Computed values

| crystal | symmetry | case | theory | remark | DOS within ~0.2 eV of EF [states/eV per atom] |
|---|---|---|---|---|---|
| Cu3GaN | Pm-3m, No. 221 | at 10 GPa | WC | - | 0.362 |
| NbW7 | P-4m2, No. 115 | - | GGA-PBEsol | doubtful | 0.445 |
| PbSi2C2Sn | P3m1 | on the lattice of TiSi2C2Sn | DFT-LDA | - | 0.277 |
| NbO6Sr2Ti | P4/mmm, No. 123 | -2.4% biaxial strain in the (110) plane | r2SCAN+rVV10 | - | 0.186 |
| MoWCr2N2 | P4mm | - | GGA-PBEsol | - | 0.541 |
| Ag3Au3Sn2 | Pmm2, No. 25 | +0.8% uniaxial strain along [010] | DFT-LDA | doubtful | 0.297 |
| Ge2Ni2Sr | I4/mmm, No. 139 | at 3 GPa | GGA-PBE | - | 0.650 |
| BaHfO2 | R3m, No. 160 | - | WC | doubtful | 0.254 |